{"formula": "orthorhombic (Pca2_1) Hf₀.₅Zr₀.₅O₂(001) ferroelectric capacitor with W(110) electrodes at zero bias", "case": "8 cation planes thick, ordered alloy, bcc W strained to fit the film, single domain, polarization counted from cubic fluorite, with Sn in place of all the outermost cations at its top interface, polarized toward the top interface, planes counted from the interface that the polarization points away from", "xc": "r2SCAN+rVV10", "remark": "not checked against measurements; an interface reacted", "mean cation Bader charge in cation plane 1 [e]": 2.46, "mean cation Bader charge in cation plane 2 [e]": 2.67, "mean cation Bader charge in cation plane 3 [e]": 2.67, "mean cation Bader charge in cation plane 4 [e]": 2.67, "mean cation Bader charge in cation plane 5 [e]": 2.67, "mean cation Bader charge in cation plane 6 [e]": 2.67}
{"formula": "orthorhombic (Pca2_1) Hf₀.₅Zr₀.₅O₂(001) ferroelectric capacitor with Mo(110) electrodes at zero bias", "case": "8 cation monolayers, chemically ordered alloy, epitaxially strained bcc Mo, ideal abrupt monodomain, nonpolar reference cubic fluorite, P up from the bottom to the top electrode, single interstitial O between cation planes 2 and 3 (from the bottom), one per 79 Å² of cell area, charge-neutral, planes counted from the interface P points away from (the bottom)", "xc": "r2SCAN+rVV10", "remark": "not checked against measurements", "mean cation Bader charge in cation plane 1 [e]": 2.45, "mean cation Bader charge in cation plane 2 [e]": 2.66, "mean cation Bader charge in cation plane 3 [e]": 2.67, "mean cation Bader charge in cation plane 4 [e]": 2.67, "mean cation Bader charge in cation plane 5 [e]": 2.67, "mean cation Bader charge in cation plane 6 [e]": 2.67}
{"formula": "shorted capacitor of wurtzite Al0.67Sc0.33N (0001) on Ti-ended TiN(111) and under W(110)", "case": "8 cation planes thick, ordered alloy with zigzag chains of the rarer cation, rock-salt TiN and bcc W strained to fit the film, abrupt single-domain model, polarized toward the top interface, planes counted from the interface that the polarization points away from", "xc": "r2SCAN+rVV10", "remark": "not checked against measurements; the bottom electrode is strained by up to 5.6%", "mean cation Bader charge in cation plane 1 [e]": 2.14, "mean cation Bader charge in cation plane 2 [e]": 2.22, "mean cation Bader charge in cation plane 3 [e]": 2.23, "mean cation Bader charge in cation plane 4 [e]": 2.22, "mean cation Bader charge in cation plane 5 [e]": 2.22, "mean cation Bader charge in cation plane 6 [e]": 2.22}
{"formula": "short-circuited RuAl(001)/Ga₀.₆₇Sc₀.₃₃N(0001)/RuAl(001) capacitor with a wurtzite film and Al-terminated electrodes", "case": "8-cation-plane film, minority cations ordered in zigzag chains, CsCl-prototype RuAl strained to the film's in-plane lattice, idealized abrupt single-domain geometry, layer index increasing along P", "xc": "r2SCAN+rVV10", "remark": "not checked against measurements", "mean cation Bader charge in cation plane 1 [e]": 1.67, "mean cation Bader charge in cation plane 2 [e]": 1.69, "mean cation Bader charge in cation plane 3 [e]": 1.70, "mean cation Bader charge in cation plane 4 [e]": 1.70, "mean cation Bader charge in cation plane 5 [e]": 1.70, "mean cation Bader charge in cation plane 6 [e]": 1.69}
{"formula": "a shorted capacitor of tetragonal (P4mm) PbTiO3 (001) between Au(001) electrodes", "case": "17 cation planes thick, ending in PbO, fcc Au strained to fit the film, abrupt single-domain model, planes counted from the interface that the polarization points away from", "xc": "r2SCAN+rVV10", "remark": "not checked against measurements; the electrode is strained by up to 5.7%", "mean cation Bader charge in cation plane 1 [e]": 1.42, "mean cation Bader charge in cation plane 2 [e]": 2.31, "mean cation Bader charge in cation plane 3 [e]": 1.44, "mean cation Bader charge in cation plane 4 [e]": 2.31, "mean cation Bader charge in cation plane 5 [e]": 1.43, "mean cation Bader charge in cation plane 6 [e]": 2.31}
{"formula": "short-circuited Mo(110)/wurtzite ZnO(0001)/Mo(110) capacitor", "case": "8 cation planes thick, bcc Mo strained to fit the film, single domain, planes counted from the interface that the polarization points away from", "xc": "r2SCAN+rVV10", "remark": "not checked against measurements; an interface reacted", "mean cation Bader charge in cation plane 1 [e]": 0.95, "mean cation Bader charge in cation plane 2 [e]": 1.26, "mean cation Bader charge in cation plane 3 [e]": 1.26, "mean cation Bader charge in cation plane 4 [e]": 1.26, "mean cation Bader charge in cation plane 5 [e]": 1.26, "mean cation Bader charge in cation plane 6 [e]": 1.26}
{"formula": "a shorted capacitor of tetragonal (P4mm) PbTiO3 (001) between RuO2-ended SrRuO3(001) electrodes", "case": "17 cation planes thick, ending in PbO, cubic perovskite SrRuO3 strained to fit the film, abrupt single-domain model, with Ca in place of all the outermost cations at its top interface, polarized away from the top interface, planes counted from the interface that the polarization points away from", "xc": "r2SCAN+rVV10", "remark": "not checked against measurements", "mean cation Bader charge in cation plane 1 [e]": 1.62, "mean cation Bader charge in cation plane 2 [e]": 2.31, "mean cation Bader charge in cation plane 3 [e]": 1.43, "mean cation Bader charge in cation plane 4 [e]": 2.31, "mean cation Bader charge in cation plane 5 [e]": 1.44, "mean cation Bader charge in cation plane 6 [e]": 2.31}